DFT results

1. tungsten monocarbide (WC) (No. 187), Ni$_\text{i}$: r²SCAN Bader charge of Ni -0.33 e, magnetic moment of Ni 0.0 μB, relaxation volume 12.8 Å³, shortest Ni-C distance 1.83 Å, shortest Ni-W distance 2.33 Å
2. an extra Ni atom in organosilicate glass (SiCOH) with two methyl groups to three Si, charge +1, mean over cells: r²SCAN (remark: the glass is a bond-switching model) Bader charge of Ni (at the transition state of migration) 0.76 e, net spin moment (at the transition state of migration) 1 μB, distance from Ni to its nearest atom (at the transition state of migration) 1.93 Å, strain energy of the glass (at the transition state of migration) 0.63 eV
3. Ni substituting for Nb in amorphous Ni$_{60}$Nb$_{40}$, site average: r²SCAN (remark: a learned potential made the glass) Bader charge of Ni -0.37 e, Bader volume of Ni 13.9 Å³, magnetic moment of Ni 0.0 μB, distance from Ni to its nearest atom 2.56 Å
4. ditantalum carbide (Ta$_2$C) (No. 164), Ni diffusing interstitially: r²SCAN Bader charge of Ni (in the lowest state) -1.58 e, magnetic moment of Ni (in the lowest state) 0.0 μB, relaxation volume (in the lowest state) 14.0 Å³, shortest Ni-Ta distance (in the lowest state) 2.26 Å, shortest Ni-C distance (in the lowest state) 2.51 Å